hexagonal RhCo3 in P6_3/mmc, no. 194 by optB88-vdW -> density of states within about 0.4 eV of the Fermi level 1.290 states/eV per atom, spin polarisation near the Fermi level -6.10 %, largest spin moment on one atom 1.581 μB
trigonal HfV3Ga2N2 in P3m1, no. 156, neutral v_Ga (next to 6 Ga, 3 Hf and 3 V), supercell of 32 atoms by HSE12s -> density of states within about 0.4 eV of the Fermi level 0.487 states/eV per atom
rhombohedral Y8CP3Se3 in R-3m, no. 166 by HSE06 -> density of states within about 0.4 eV of the Fermi level 0.394 states/eV per atom
Ti8In2C3N3 in P-3m1, Al substituting for In, 25% Al by HSE06 -> density of states within about 0.4 eV of the Fermi level 0.256 states/eV per atom
orthorhombic Co2NiCuAl4 in Amm2, no. 38, neutral N_i, supercell of 32 atoms by HISS -> density of states within about 0.4 eV of the Fermi level 0.261 states/eV per atom
tetragonal Au5Zn4Al in P4/mmm, no. 123, Ni_Zn (next to 1 Al, 8 Au and 5 Zn), 1 of 16 replaced by r2SCAN -> density of states within about 0.4 eV of the Fermi level 0.242 states/eV per atom
cubic Ti7GaN2 in Fm-3m, no. 225 by r²SCAN+D3(BJ)-ATM (remark: doubtful: the average over energy may be far from the value at the Fermi level itself, and can even change the other way) -> density of states within about 0.4 eV of the Fermi level 0.822 states/eV per atom
L10 VIr in P4/mmm, no. 123, Ga_Ir, dopant: Ga, 25% by PBEsol -> density of states within about 0.4 eV of the Fermi level 0.929 states/eV per atom
orthorhombic Fe6Co3Pt4Ni3 in Cmmm, no. 65, Al_Fe (next to 2 Co, 4 Fe, 2 Ni and 4 Pt), 1 of 12 replaced by r²SCAN+rVV10 -> density of states within about 0.4 eV of the Fermi level 0.554 states/eV per atom, spin polarisation near the Fermi level -56.87 %, net spin moment of the cell 52 μB, largest spin moment on one atom 3.215 μB
trigonal tantalum disilicide in P3_212, no. 153, K_Ta, 1 of 9 replaced by r2SCAN -> density of states within about 0.4 eV of the Fermi level 0.275 states/eV per atom
tetragonal Ca3Cu2 in P4/mbm, no. 127, Zn_Cu, 1 of 12 replaced by LDA -> density of states within about 0.4 eV of the Fermi level 0.687 states/eV per atom
tetragonal Ir3Co4Pt in P4mm, no. 99, Zn_Ir (site 2 of 3), dopant: Zn, 16.7% by PBEsol -> density of states within about 0.4 eV of the Fermi level 1.243 states/eV per atom, spin polarisation near the Fermi level -24.98 %, net spin moment of the cell 11.82 μB, largest spin moment on one atom 1.746 μB
monoclinic ScHf4N5 in C2/m, no. 12, P_N (site 1 of 3), 1 of 15 replaced by optB86b-vdW -> density of states within about 0.4 eV of the Fermi level 0.284 states/eV per atom
Sc4SbTe4 in C2/m, neutral Te vacancy (5-fold site), 27-atom cell by PBEsol -> density of states within about 0.4 eV of the Fermi level 0.459 states/eV per atom
full-Heusler HfNi2Sn, Sc_Hf, 1 of 8 replaced by PBEsol -> density of states within about 0.4 eV of the Fermi level 0.543 states/eV per atom
tetragonal HfNb5B4 in P4/m, no. 83 by SCAN -> density of states within about 0.4 eV of the Fermi level 0.396 states/eV per atom
Zr10AlSn5 in C2, middle pair by r²SCAN+SOC -> density of states within about 0.4 eV of the Fermi level 0.569 states/eV per atom
tetragonal CaPtAuAl2 in P4/nmm, no. 129, neutral Al_i, supercell of 30 atoms by OFR2 -> density of states within about 0.4 eV of the Fermi level 0.435 states/eV per atom
tetragonal YFeIrSi2 in I-4m2, no. 119, Mn_Fe, 1 of 5 replaced by PBEsol -> density of states within about 0.4 eV of the Fermi level 0.551 states/eV per atom, spin polarisation near the Fermi level -7.29 %, net spin moment of the cell 1.962 μB, largest spin moment on one atom 2.253 μB
TaSe3 in P21/m, Pd substituting for Ta (site 2 of 2), 1 in 8 by r²SCAN+rVV10 -> density of states within about 0.4 eV of the Fermi level 0.245 states/eV per atom
alpha-NbPt3 by LDA -> density of states within about 0.4 eV of the Fermi level 0.604 states/eV per atom
orthorhombic Fe5PtPdNi in Pmm2, no. 25, neutral V_Ni, supercell of 32 atoms by r2SCAN (remark: doubtful: the average over energy may be far from the value at the Fermi level itself, and can even change the other way) -> density of states within about 0.4 eV of the Fermi level 0.665 states/eV per atom
WC-type molybdenum mononitride by r²SCAN+D3(BJ) -> density of states within about 0.4 eV of the Fermi level 0.540 states/eV per atom
Ca4Cu in Pm-3m by r2SCAN (remark: doubtful) -> density of states within about 0.4 eV of the Fermi level 0.977 states/eV per atom
rhombohedral Hf2Cr3Mn in R-3m, no. 166, Ta_Hf, 1 of 8 replaced by HISS -> density of states within about 0.4 eV of the Fermi level 0.395 states/eV per atom
1T-vanadium(IV) sulfide, Mo_V, 1 of 9 replaced by r2SCAN -> density of states within about 0.4 eV of the Fermi level 0.464 states/eV per atom, spin polarisation near the Fermi level 42.21 %, net spin moment of the cell 4.077 μB, largest spin moment on one atom 0.692 μB
D022 NbPd3, Hf_Nb, 1 of 9 replaced by r2SCAN -> density of states within about 0.4 eV of the Fermi level 0.447 states/eV per atom
monoclinic PdCuTe4 in P2/m, no. 10, Se_Te (next to 1 Cu and 2 Pd), 1 of 32 replaced by LDA -> density of states within about 0.4 eV of the Fermi level 0.528 states/eV per atom
monoclinic Ag9Ge2O8I in C2/m, no. 12, N_O (site 3 of 3), 1 of 16 replaced by r²SCAN+D3(BJ)-ATM+SOC -> density of states within about 0.4 eV of the Fermi level 0.294 states/eV per atom
Co2AgCu3 in P3m1 by r²SCAN+rVV10 -> density of states within about 0.4 eV of the Fermi level 0.457 states/eV per atom, spin polarisation near the Fermi level -37.34 %, largest spin moment on one atom 1.931 μB
orthorhombic CaNi5Al7 in Imm2, no. 44 by optB86b-vdW -> density of states within about 0.4 eV of the Fermi level 0.481 states/eV per atom
tetragonal Sc2AgZn in P4/mmm, no. 123 by optB88-vdW -> density of states within about 0.4 eV of the Fermi level 0.916 states/eV per atom